Computed values

Within RPBE on rescaled r²SCAN geometries, a free-standing 1.36 nm diameter [100] nanowire of TiSi2 (titanium disilicide) in Cmcm, #63 (wire stoichiometry Ti12Si24, 36 atoms in the 1D unit cell, temperature 300 K, axial current flow) (remark: not checked against measurements; functionals differ widely on its moments; its moments gain little, and may vanish with more k-points) is found to have a conductance in the ballistic limit of 9.12 G₀, a ballistic electrical conductance divided by cross-section area of 0.479 ×10¹⁵ S/m², a ratio of ballistic conductance per cross-sectional area to that of the bulk of 1.34, a (σ/τ)/(σ/τ)_bulk at equal constant τ of 0.719 and a majority-spin ballistic conductance fraction G_maj/(G_maj + G_min) of 50 %.

Within RPBE on rescaled r²SCAN geometries, a free-standing 0.63 nm diameter [0001] nanowire of Al3Ir in P63/mmc, #194 (wire stoichiometry Al12Ir4, 16 atoms in the 1D unit cell, temperature 300 K, axial current flow) (remark: not checked against measurements; partly reconstructed from the ideal cut) is found to have a ballistic conductance at -0.2 eV relative to the Fermi level of 2.33 G₀, a ballistic conductance at -0.1 eV relative to the Fermi level of 2.63 G₀, a ballistic conductance at +0.1 eV relative to the Fermi level of 2.56 G₀ and a ballistic conductance at +0.2 eV relative to the Fermi level of 1.77 G₀.